Simulation summary

[HSE06 hybrid DFT] amorphous gallium-oxygen (40 at.% Ga and 60 at.% O), In substitutional on Ga, mean value for the sites sampled (remark: this method missed its lab check; a learned potential made the glass; only 3 of 6 sites gave a value): E_t − E_V, vertical transition +1 → 0 = 1.86 eV, E_CBM − ε_vert(+1→0) = 1.93 eV, E_t − E_V, vertical transition -1 → 0 = 2.15 eV, E_CBM − ε_vert(-1→0) = 1.57 eV
[HSE06 hybrid DFT] amorphous yttrium-oxygen (40 at.% Y and 60 at.% O), O self-interstitial, mean value for the sites sampled (remark: this method missed its lab check; a learned potential made the glass; only 1 of 6 sites gave a value): E_t − E_V, vertical transition 0 → +1 = -0.12 eV, E_CBM − ε_vert(0→+1) = 5.27 eV